Within r2SCAN ΔSCF on r2SCAN+rVV10 geometries, a Hf atom (bonded to 4 Br, and to 3 Co of the surface) of intact adsorbed HfBr4 on bare Co(0001) surface (θ = 1.19 nm⁻²) (remark: its lab check passed, but had no case like this; its calibration, in a metal, may not carry over; about the mean of a spin-split line; less sure for a transition metal in a compound) is found to have a core-level Hf 4f7/2 binding energy (from the Fermi level, calibrated to one measured line) of 15.63 eV. A surface Hf atom (bonded to 4 O, and to C and F of the adsorbate; 0.8 Å below the adsorbate-free surface's top heavy atom) beside intact adsorbed hexafluorobutadiene on clean monoclinic HfO2(001) slab (θ = 0.95 nm⁻²) was studied in PBEsol ΔSCF on r2SCAN+rVV10 geometries (remark: its lab check passed, but had no case like this; the surface is metastable, as it has a lower form; its calibration, in a metal, may not carry over; at best metastable, as a reacted form is lower; a bond of the surface opens; less sure for a transition metal in a compound), where its core-level Hf 4f7/2 binding energy (from the vacuum level of the adsorbate-free surface, calibrated to one measured line) equals 21.67 eV. Within PBEsol ΔSCF on r2SCAN+rVV10 geometries, a Hf atom (in C11H24HfN3; bonded to 3 N and 5 C, and to O of the surface) of reacted HfCp(NMe2)3 (turned into C11H24HfN3 (with H from the slab, on O)) on β-Si3N4(0001) (6.0 OH/nm², 6.0 NH/nm²) (θ = 0.67 nm⁻²) (remark: its lab check passed, but had no case like this; the surface is metastable, as it has a lower form; its calibration, in a metal, may not carry over; other products may be lower; less sure for a transition metal in a compound) is found to have a core-level Hf 4f7/2 binding energy (from the vacuum level of the adsorbate-free surface, calibrated to one measured line) of 20.81 eV. Within r2SCAN ΔSCF on r2SCAN+rVV10 geometries, a Hf atom (in C12H33HfN4, which has no bond to the surface; bonded to 4 N) of reacted Hf(NEtMe)4 (turned into C12H33HfN4 (with H from the slab, with no bond to the surface)) on H/Ru(0001) (1 ML, fcc hollow) (θ = 0.63 nm⁻²) (remark: its lab check passed, but had no case like this; its calibration, in a metal, may not carry over; other products may be lower; a charge-transfer final state, so the main line may lie higher; less sure for a transition metal in a compound) is found to have a core-level Hf 4f7/2 binding energy (from the Fermi level, calibrated to one measured line) of 16.25 eV.